- defect pyrochlore CsFe2F6 in Pnma, #62: r²SCAN+U mean Bader basin volume V_Bader of Cs 36.2 Å³, mean Bader basin volume V_Bader of Fe 8.4 Å³, mean Bader basin volume V_Bader of F 14.6 Å³